DFT results

formula	symmetry	case	theory	result	experiment
monoclinic Cd1 Hg3 Mg4 S2 Se6	No. 8	-	GW (G0W0@r2SCAN)	calculated Eg^dir 1.098 eV	-
orthorhombic iron disilicide	-	ε_biax = -3% in the (100) plane	PBEsol0	calculated Eg^dir 2.373 eV; E_strain 38.78 meV per atom; mean in-plane stress σ∥ (positive = tensile) -18.43 GPa	unstrained FeSi2 (β, Cmce): smallest direct gap = 0.87 eV (298 K, optical measurements)
monoclinic beryllium diphosphide (BeP₂)	No. 14	under an applied pressure of 10 GPa	DFT-LDA	calculated Eg^dir 0.875 eV	-
trigonal Bi1 Br6 K1 Mg1	No. 149	under an applied pressure of 3 GPa	r²SCAN	calculated Eg^dir 3.782 eV	-